DFT results

Compound  Theory  Remark  ΦBn [eV]  ΦBp [eV]
ScPd2Ga/O-terminated diamond (111) metal-semiconductor junction  r2SCAN with HSE06 band edges  this method failed its lab check  4.25  1.05
Sc5Si3 (0001)/GaP (111)B contact  r2SCAN+rVV10 with HSE06 band edges  this method failed a lab check: a barrier's change between two metals on one substrate  1.02  1.19